Calculated properties

Within LDA, MgPbTi2O6 (I4mm, tetragonal) is found to have a theoretical energy gap of 1.93 eV.